Simulation summary

r2SCAN+SOC predicts that Y2PtSi3 [Fmmm, no. 69] has an electronic DOS in a window of about ±0.4 eV centered on the Fermi energy of 0.335 states/eV per atom.
hybrid DFT (HSE06) predicts that a 2D form of MnGeCl4 [C2/m, no. 12] (layer count 1) has a calculated band gap of 4.08 eV.
DFT-PBEsol gives the (0001) facet of CoPt2Al4 [R-3m, no. 166] (film 13.5 angstroms in thickness) a surface energy σ of 1.51 J/m².
optB88-vdW predicts that La2IrPd [Amm2, no. 38] (remark: doubtful: it includes the strain energy of another functional's geometry) has a ΔH_f of -0.86 eV/atom.
DFT-PBEsol gives Zr substituting for Cd in sphalerite-type cadmium(II) telluride (sublattice concentration 1/16) (remark: doubtful: the moment doesn't fit the electron count, so bands are partly filled on this k-mesh) a cell spin magnetic moment of 1.75 μB and a maximum local spin moment of 0.824 μB.
DFT-PBEsol gives a neutral Cu interstitial in CaCu2Zn2 [I4/mmm, no. 139] (25-site supercell) an electronic DOS in a window of about ±0.4 eV centered on the Fermi energy of 0.430 states/eV per atom.
DFT-PBEsol gives a neutral S-site vacancy (site 1 of 4) in Zn3S2Se [Pm, no. 6] (pure-element reservoirs, 24-atom supercell) an E_form of 3.82 eV.
N12 gives C substituting for B in primitive tetragonal YRh4B4 (sublattice concentration 1/16) (remark: doubtful: it includes the strain energy of another functional's geometry) a substitution energy of 1.91 eV.